Calculated properties

## LaTe2 [Pma2]
HSE06 with spin–orbit coupling results
conductivity-to-relaxation-time ratio (undoped, c direction, 300 K): 1.8 ×10¹⁸ per Ω m s
conductivity-to-relaxation-time ratio (undoped, c direction, 600 K): 2.3 ×10¹⁸ per Ω m s
conductivity-to-relaxation-time ratio (undoped, c direction, 900 K): 2.7 ×10¹⁸ per Ω m s

## Ti2NiRuSb2 [I-42d]
r²SCAN with spin–orbit coupling results
remark: The undoped crystal's own electrons and holes change the coefficient by 10 μV/K or more up to 10¹⁹ per cm³ at 600 K and up to 10²⁰ at 900 K, and the second set's often at heavier doping and lower temperature too. Those values, of which some even have their sign reversed, hang on the gap, and on giving electrons and holes the same relaxation time. HSE06 gives these bands a gap of 0.75 eV
intrinsic conductivity per unit relaxation time (σ/τ) at T = 300 K: 0.00020 ×10¹⁸ per Ω m s
intrinsic conductivity per unit relaxation time (σ/τ) at T = 600 K: 0.061 ×10¹⁸ per Ω m s
intrinsic conductivity per unit relaxation time (σ/τ) at T = 900 K: 0.57 ×10¹⁸ per Ω m s

## NbIrS4 [Pmn21]
r²SCAN with spin–orbit coupling results
remark: The undoped crystal's own electrons and holes change the coefficient by 10 μV/K or more up to 10¹⁸ per cm³ at 300 K, up to 10²⁰ at 600 K and up to 10²⁰ at 900 K, and the second set's often at heavier doping and lower temperature too. Those values, of which some even have their sign reversed, hang on the gap, and on giving electrons and holes the same relaxation time. r2SCAN usually makes a gap too narrow. HSE06 gives these bands a gap of 0.85 eV
conductivity-to-relaxation-time ratio (undoped, c direction, 300 K): 0.00075 ×10¹⁸ per Ω m s
conductivity-to-relaxation-time ratio (undoped, c direction, 600 K): 0.056 ×10¹⁸ per Ω m s
conductivity-to-relaxation-time ratio (undoped, c direction, 900 K): 0.24 ×10¹⁸ per Ω m s

## AlB2-type TiB2 [P6/mmm]
r²SCAN with spin–orbit coupling results
remark: The undoped crystal's own electrons and holes change the coefficient by 10 μV/K or more up to 10²¹ per cm³ at 300 K, up to 10²¹ at 600 K and up to 10²¹ at 900 K, and the second set's often at heavier doping and lower temperature too. Those values, of which some even have their sign reversed, hang on the overlap, and on giving electrons and holes the same relaxation time. r2SCAN can close a real gap
intrinsic conductivity per unit relaxation time (σ/τ) at T = 300 K: 280 ×10¹⁸ per Ω m s
intrinsic conductivity per unit relaxation time (σ/τ) at T = 600 K: 280 ×10¹⁸ per Ω m s
intrinsic conductivity per unit relaxation time (σ/τ) at T = 900 K: 280 ×10¹⁸ per Ω m s